Simulation summary

formula & symmetry & case & method & remark & result \\
\hline
bare (0001)-oriented slab of hexagonal La$_{2}$O$_{3}$ & - & surface O atom (bonded to 3 La, and to Hf of the adsorbate; 0.5 Å above the adsorbate-free surface's top heavy atom) beside the adsorbed product of the step HfCl4 → HfCl3* + Cl*, adsorbed at an areal density of 0.83/nm² & HSE06 ΔSCF on r2SCAN+rVV10 geometries & its lab check passed, but had no case like this; the substrate's O line converged slowly; the product may have lower forms; a little less sure, as it converged slowly & O 1s CLS relative to the substrate component 1.13 eV \\
a 4-atom Mo cluster on bare β-Si3N4(0001) & - & lowest form found, unreacted with the surface & PBEsol & the same calculation in r2SCAN+rVV10 missed its lab check; an atom lies within the surface; the surface is metastable, as it has a lower form & binding energy per atom relative to isolated adatoms (positive = bound) 0.18 eV; energy to remove one atom from the cluster as an isolated adatom 0.12 eV; E$_{f}$/atom, referenced to the bulk metal 0.93 eV; mean adsorption energy per atom relative to free atoms (positive = exothermic) 6.19 eV; energy cost of dividing into two surface-bound clusters with 2 and 2 atoms -1.32 eV \\
p-OSG (SiCOH) with 2 CH3 per 3 Si (cell composition Si$_{27}$C$_{18}$O$_{45}$H$_{54}$) & - & reaction Si-CH3 + H2O → Si-OH + CH4 of one molecule with one Si-CH3 bond, single site chosen for a low-energy transition state: bond length 1.83 Å, Si under attack with 3 O and 1 C neighbors, departing C with 3 H and 1 Si neighbors and angles to the bond of 110°, 110° and 112° & r2SCAN on r2SCAN+rVV10 geometries & the same calculation in r2SCAN+rVV10 missed its lab check on reaction energies; the glass is a bond-switching model & energy of reaction (referenced to the free gas and pristine glass, with the byproduct desorbed to the gas phase, negative when favorable) -1.19 eV \\
monoclinic (P21/c) ZrO2 with Ce on 12.5% of the cation sites, with the dopants filling adjacent cation planes in turn, normal to the polar phase's a axis & - & stress-free, Zr28Ce4O64 cell & HSE06 on r2SCAN+rVV10 geometries & not checked against measurements & highest occupied electronic level measured from that of the polar Pca2_1 structure, with energies lined up at the anions -0.02 eV; anion-aligned conduction band edge, with the polar Pca21 phase's conduction band edge as zero 0.03 eV \\
the reaction Ti(CH3)Cl3* → TiCl3* + CH3* on Al-terminated γ-TiAl(110) & - & - & RPBE//rev-vdW-DF2 & - & E$_{TS}$ − E$_{IS}$, with the adsorbed reactant as initial state 0.66 eV; E$_{TS}$ relative to the gas-phase reactant -0.48 eV \\
monoclinic IGZO & P2/m & F$_{i}$ center, cation-ordered cell, M = 3 μB at charge +2, M = 2 μB at charge +1, metastable structure in charge state +1 & DD-r2SCAN & the same atoms are lower as another defect; from an extrapolated curve; such barriers missed their lab check, and real ones can be far lower & E$_{b}$,n (classical, CC diagram, q = +2 before capture) 0.58 eV; ΔE$_{b}$ for e⁻ capture (Marcus), initial charge state +2 0.86 eV; classical hole capture barrier at charge +1 from the configuration coordinate diagram 0.06 eV; ΔE$_{b}$ for h⁺ capture (Marcus), initial charge state +1 0.08 eV \\
Si2ON2 & Cmc21 & Rh on Si's site & HSE06 & - & maximum stable charge state, q$_{max}$ 1 e; lowest stable charge state -4 e \\
gas-phase dissociative ionization e⁻ + SiF2(NEt2) → SiF(NEt2)⁺ + F + 2 e⁻ & - & - & r2SCAN-D4//ωB97X-D3(BJ) & not checked against measurements & thermodynamic threshold (T = 0 K) 13.12 eV \\
tetragonal (P42/nmc) ZrO2 with Co on 9.38% of the cation sites and compensating vacancies on 4.69% of the O sites & - & stress-free, one quasi-random Zr29Co3O61 cell & r2SCAN+rVV10 & - & mean Born charge of cobalt 2.28 e; mean Born charge of zirconium 5.36 e; mean Born charge of oxygen -2.66 e \\
Cl-terminated Si$_{0.5}$Ge$_{0.5}$(100)-(2×1) (one Cl per dimer atom) & - & reaction SiH2Cl2 → SiH2Cl* + Cl* (opening one of the surface's Si-Ge bonds), in-plane cell area 1.22 nm², pressure of the gas 10 Pa & transition-state theory on ωB97M-V//r2SCAN+rVV10 & r2SCAN+rVV10 missed its lab check on sticking probabilities; a lower path may exist; one random arrangement of the alloy; with estimated vibrations & log10 of the surface reaction rate constant relative to the adsorbed state, k in s⁻¹, T = 250 °C -11.1 \\
decomposition of chemisorbed or physisorbed SiH$_{2}$Cl$_{2}$ to surface-bound SiH$_{2}$Cl and Cl on Ni/Si-terminated NiSi(111) & - & - & harmonic transition-state theory on RPBE//rev-vdW-DF2 & the saddle is mainly another motion than the bond's breaking; further bonds break past the saddle; the reactant is unbound in this method, so this means little & log10(k$_{1}$/s⁻¹), forward step, T = 200 °C 6.8; log10(k$_{1}$/s⁻¹), forward step, T = 300 °C 7.7; log10(k$_{1}$/s⁻¹), forward step, T = 400 °C 8.3 \\
gas-phase reaction SnMe3(NEt2) → SnMe3 + NEt2 & - & - & a collision-limit estimate on ωB97M-V//PBE0-D3(BJ) & not checked against measurements & upper bound on log10(k∞/s⁻¹) at 200 °C -9.5; upper bound on log10(k∞/s⁻¹) at 300 °C -4.5; upper bound on log10(k∞/s⁻¹) at 400 °C -0.9 \\
wurtzite gallium nitride & P6$_{3}$mc & Ca$_{Ga}$ center, most stable configuration of each charge state & r²SCAN & not checked against measurements & minimum eigenvalue of the elastic dipole tensor P(q = -1), electron chemical potential at the VBM (positive for a defect that expands the host) 13.0 eV; middle principal elastic dipole moment at charge -1, Fermi level at VBM (sign convention: positive expands the crystal) 13.7 eV; highest elastic dipole principal value for the defect with charge -1, Fermi level at the top of the valence band (expansion positive) 13.7 eV \\
surface reaction MoF$_{6}$(ads) + Al(ads) → MoF$_{5}$(ads) + AlF(ads) on Mo(110) & - & - & harmonic transition-state theory on rev-vdW-DF2 & this method missed its lab check on barriers; an adsorbed state has a lower form, perhaps behind a barrier; the barrier may be too low, as DFT didn't follow the whole path & lg(k$_{f}$/s⁻¹) at 200 °C, site-normalised, unit coverages 10.2; lg(k$_{f}$/s⁻¹) at 300 °C, site-normalised, unit coverages 10.6; lg(k$_{f}$/s⁻¹) at 400 °C, site-normalised, unit coverages 10.9 \\
an O vacancy holding one H in amorphous In-Zn oxide (In:Zn = 1:2) & - & mean over sites, Fermi level at the conduction band minimum, against ½O2 and ½H2 & HSE06 (relaxed in HSE06) & a learned potential made the glass; not checked against measurements & energy required to form the defect in charge state +1 2.59 eV \\
an O vacancy near the interface of SiO2 on GaN(1-100) & - & 0.7 Å into the amorphous SiO2 from interface 2, at a site bonded to 1 Ga + 1 Si & HSE06 & one site in one model; not converged with the cell's size; this method missed its lab check; includes rebonding & total mass-weighted displacement, +2/0 12.6 amu^½ Å \\
the reaction NH3* → NH2* + H* on Rh(111) precovered with 1.9 acac per nm² & - & 1.57 nm² cell, acac: acetylacetonate & r2SCAN+rVV10//rev-vdW-DF2 & the same calculation in rev-vdW-DF2 missed its lab check on clean surfaces' barriers; the slab's lower magnetic state isn't used; the clean surface's cell may differ in width & transition-state energy relative to that on the clean surface, both referenced to the gas phase 0.05 eV \\
B-doped wurtzite GaN with B on 8.33% of cation sites & - & (0001) film, +1% biaxial strain, one Ga$_{44}$B$_{4}$N$_{48}$ SQS & LDA & not checked against measurements & lattice parameter a 3.132 Å; c 5.034 Å \\
gas-phase reaction SnFI$_{2}$⁻ → SnI$_{2}$⁻ + F & - & - & ωB97M-V//ωB97X-D3(BJ) & not checked against measurements & D(0 K) 5.20 eV \\
a-HfO$_{2}$ slab with 6.7 surface OH per nm² & - & reaction Ru(dmpd)2 → Ru(dmpd)* + dmpd* (Ru(dmpd)2 = bis(2,4-dimethylpentadienyl)ruthenium), 1.19 nm² supercell & optB88-vdW//r2SCAN+rVV10 & r2SCAN+rVV10 missed its lab check on barriers; a lower path may exist; crowded by its periodic images; one patch of a glass that a learned potential made; other bonds change too; the saddle may be that of another motion & activation energy E$_{a}$ referenced to the adsorbed state 2.91 eV; transition-state level, with the zero of energy at the separated reactants 1.32 eV \\
gaseous InCl3(OH2) & - & name: aquatrichloroindium & PBE0-D3(BJ)//ωB97X-D3(BJ) & not checked against measurements & VIE 10.87 eV; adiabatic ionization energy 10.14 eV; vertical electron affinity (VEA) 0.67 eV; AEA (anion consists of loosely bound fragments) 2.08 eV; vertical electron detachment energy of the weakly bound anionic fragment complex 3.83 eV \\
dissociation of adsorbed MoF$_{4}$ into MoF$_{3}$* and F* on Si-terminated t-MoSi$_{2}$(112) (tetragonal) & - & - & optB88-vdW//rev-vdW-DF2 & the same calculation in rev-vdW-DF2 missed its lab check; the saddle is mainly another motion than the bond's breaking & E$_{TS}$ − E$_{IS}$, with the adsorbed reactant as initial state 0.10 eV \\
gas-phase dissociation MoO2(acac)⁺ → MoO2 + acac⁺ (rearranged) & - & acac: acetylacetonato & ωB97M-V//ωB97X-D3(BJ) & not checked against measurements & D(0 K) 6.25 eV \\
clean (100) face of TiN versus amorphous Si$_{3}$N$_{4}$ carrying 4.3 NH$_{2}$ and 4.3 NH groups per square nanometer & - & initial uptake of (2,4-dimethylpentadienyl)(ethylcyclopentadienyl)ruthenium after the inhibitor pyridine (100 Pa; a full layer wherever it stays), precursor pressure at the surface 10 Pa & transition-state theory on rev-vdW-DF2//r2SCAN+rVV10 (no better than guessing on published processes) & this method missed its lab check on sticking probabilities; first steps on ideal surfaces, not a film's selectivity; one patch of a glass that a learned potential made; the slab has a lower form; this approach missed its lab check on selectivity; uptake on Si3N4 may be too low; uptake on TiN(100) may be too low & log₁₀(r(TiN(100))/r(Si$_{3}$N$_{4}$)), T = 250 °C -58.8; log₁₀(r(TiN(100))/r(Si$_{3}$N$_{4}$)), T = 350 °C -50.3 \\